{"compound": "the reaction Mo(C6H6)2* → Mo(cyclo[CCHCHCHCHCH])(C6H6)* + H* on Mo(321) precovered with 10.8 H per nm²", "system": "1.67 nm² cell", "method": "harmonic transition-state theory on r2SCAN+rVV10//rev-vdW-DF2", "remark": "the same calculation in rev-vdW-DF2 missed its lab check on clean surfaces' barriers; an adsorbate's ring lies on the surface, and has nearly left its metal; may be too fast, as any rise to the separated fragments isn't counted", "log10 k_fwd (s⁻¹) at 200 °C": 7.8, "log10 k_fwd (s⁻¹) at 300 °C": 8.6, "log10 k_fwd (s⁻¹) at 400 °C": 9.3}
{"compound": "dissociation of adsorbed Al(CH₃CH(CH₂)CH₃)Br₂ into adsorbed AlBr₂ and adsorbed CH₃CH(CH₂)CH₃ on Al-terminated D023-ZrAl₃(110)", "method": "harmonic transition-state theory on r2SCAN+rVV10//rev-vdW-DF2", "remark": "the same calculation in rev-vdW-DF2 missed its lab check on barriers", "log10 k_fwd (s⁻¹) at 200 °C": 8.5, "log10 k_fwd (s⁻¹) at 300 °C": 9.1, "log10 k_fwd (s⁻¹) at 400 °C": 9.6, "base-10 logarithm of the per-site reverse rate constant in s⁻¹ at 300 °C and unit coverages": 10.9, "common logarithm of the reaction probability per molecule striking the surface from the gas at 300 °C": 0.0}